Q: What does DFT-PBEsol give for Ba2FeO3 in Immm?
A: The near-E$_{F}$ spin polarization is -62.03 %, the arithmetic mean of the Voigt and Reuss shear moduli is 41.96 GPa, the polycrystalline Young's modulus (Hill) is 109.8 GPa, the largest atomic spin magnetic moment is 2.341 Bohr magnetons, the isotropic Poisson ratio (VRH) is 0.308 and the polycrystalline longitudinal sound velocity is 4.870 km/s.

Task: estimate the DFT-HSE06 result for strontium cobalt gallium germanide (Sr$_{2}$Co$_{2}$GaGe) in P4mm, tetragonal (same cell size and shape as Sr$_{2}$Ir$_{2}$GaGe).
Answer: near-E$_{F}$ spin polarization 0.30 % and largest atomic spin magnetic moment 1.815 Bohr magnetons

Q: What does DFT-r2SCAN give for Ba2RuSnO6 in P4/mmm, No. 123 (remark: doubtful)?
A: The near-E$_{F}$ spin polarization is -87.06 %, the arithmetic mean of the Voigt and Reuss shear moduli is 100.3 GPa, the polycrystalline Young's modulus (Hill) is 250.8 GPa, the second-order elastic constant C$_{11}$ is 314.7 GPa, the second-order elastic constant C$_{12}$ is 93.12 GPa and the second-order elastic constant C$_{13}$ is 98.70 GPa.

Task: estimate the WC result for Mn$_{2}$CoSn intermetallic in F-43m, cubic (-2% (111) biaxial strain) (remark: doubtful: the run may have ended in a false, metastable or unconverged electronic or spin state).
Answer: near-E$_{F}$ spin polarization -55.00 % and largest atomic spin magnetic moment 3.106 Bohr magnetons

Q: What does HISS give for Ti2Zn in P63/mmc (on the lattice of Ti2Al)?
A: The near-E$_{F}$ spin polarization is 24.03 % and the largest atomic spin magnetic moment is 1.381 Bohr magnetons.

Task: estimate the DFT-PBEsol result for calcium copper fluoride (CaCuF$_{6}$) in R-3, rhombohedral (-0.8% (0001) biaxial strain).
Answer: near-E$_{F}$ spin polarization 99.97 %, largest atomic spin magnetic moment 0.520 Bohr magnetons, elastic strain energy 0.069 meV per atom and average in-plane stress (tensile positive) -0.206 GPa

Task: estimate the DFT-r2SCAN result for potassium barium titanium oxide (KBaTi$_{2}$O$_{6}$) in Fm-3m, cubic.
Answer: near-E$_{F}$ spin polarization -92.62 % and largest atomic spin magnetic moment 0.191 Bohr magnetons

Task: estimate the r2SCAN-L result for Ti$_{3}$Cu intermetallic in Fm-3m, cubic.
Answer: near-E$_{F}$ spin polarization -6.51 % and largest atomic spin magnetic moment 1.237 Bohr magnetons

Q: What does DFT-HSE06 give for NdRh2Pt3 in Cmmm, No. 65?
A: The near-E$_{F}$ spin polarization is 1.58 % and the largest atomic spin magnetic moment is 3.027 Bohr magnetons.

Task: estimate the DFT-r2SCAN result for Mo2O2IBr3 in P1.
Answer: near-E$_{F}$ spin polarization 15.15 %

Q: What does DFT-PBEsol give for barium iridium palladium oxide (BaIrPdO$_{6}$) in P312, trigonal (-2.4% (0001) biaxial strain, out-of-plane dimension fixed)?
A: The near-E$_{F}$ spin polarization is 3.67 %, the largest atomic spin magnetic moment is 1.006 Bohr magnetons, the elastic strain energy is 14.92 meV per atom and the average in-plane stress (tensile positive) is -7.073 GPa.

Q: What does DFT-r2SCAN give for CoIrNi2Cu8 in I4/mmm (remark: doubtful)?
A: The near-E$_{F}$ spin polarization is -21.89 %.